Computed values

DFT (PBEsol) run on trigonal Co-Cu-Al compound Co3CuAl2 (P3m1) finished: polycrystalline transverse sound velocity = 3.185 km s⁻¹, Debye temperature from elastic wave velocities = 467.3 K
MACE-MPA-0 (machine-learned potential) run on tetragonal V-Mo-Ni compound VMoNi8 (P4/m) finished: polycrystalline transverse sound velocity = 3.150 km s⁻¹, Debye temperature from elastic wave velocities = 465.2 K
DFT (PBEsol) run on LaYSc2Zn2In2 (P-4m2) finished: polycrystalline transverse sound velocity = 2.150 km s⁻¹, Debye temperature from elastic wave velocities = 251.3 K
PET-OMat-S (machine-learned potential) run on orthorhombic Nb-Ag-Au-In compound Nb4AgAu3In4 (Imm2) finished: polycrystalline transverse sound velocity = 1.930 km s⁻¹, Debye temperature from elastic wave velocities = 240.7 K
MACE-MPA-0 (machine-learned potential) run on monoclinic Ba4Hg2AsP3 (Cm) finished: polycrystalline transverse sound velocity = 1.787 km s⁻¹, Debye temperature from elastic wave velocities = 187.2 K
DFT (r2SCAN) run on tetragonal Ir-Co compound IrCo8 (I4/mmm) finished: polycrystalline transverse sound velocity = 3.092 km s⁻¹, Debye temperature from elastic wave velocities = 456.6 K
PET-OMat-S (machine-learned potential) run on monoclinic CsRbK2Pt2Te4 (C2) finished: polycrystalline transverse sound velocity = 1.191 km s⁻¹, Debye temperature from elastic wave velocities = 120.3 K
DFT (PBEsol) run on hexagonal Cr-Mo-Pt compound CrMoPt6 (P-6m2) finished: polycrystalline transverse sound velocity = 2.235 km s⁻¹, Debye temperature from elastic wave velocities = 305.0 K
PET-MAD-S 1.6 (machine-learned potential) run on monoclinic Cs4Rb4ZnHgBi4 (C2/m) finished: polycrystalline transverse sound velocity = 0.935 km s⁻¹, Debye temperature from elastic wave velocities = 82.21 K
MACE-MPA-0 (machine-learned potential) run on hexagonal Al6Sb5As (P-62m) finished: polycrystalline transverse sound velocity = 1.861 km s⁻¹, Debye temperature from elastic wave velocities = 220.2 K
MACE-MPA-0 (machine-learned potential) run on Y4NiPd2PtAs4 (Pm) finished: polycrystalline transverse sound velocity = 2.289 km s⁻¹, Debye temperature from elastic wave velocities = 281.7 K
PET-OMat-S (machine-learned potential) run on V12MoW (P-1) finished: polycrystalline transverse sound velocity = 1.790 km s⁻¹, Debye temperature from elastic wave velocities = 252.6 K